Computed values

Within r²SCAN, an In atom (bonded to 5 O; 3.66 Å from the defect) at an O vacancy holding two H (charge 0; as two H on metals; the missing O was bonded to 2 In and 2 Zn; nearest metals Zn at 1.8 Å, Zn at 2.0 Å, In at 2.2 Å, Ga at 3.4 Å and Ga at 3.5 Å) in a-InGaZnO$_4$ (cooling rate 270 K/ps) (remark: such values missed their lab check, which had only other elements; a learned potential made the glass; includes a lasting rearrangement of the glass) is found to have a ¹¹⁵In NMR quadrupolar coupling parameter C_Q of 188 MHz and a η$_Q$ of 0.72.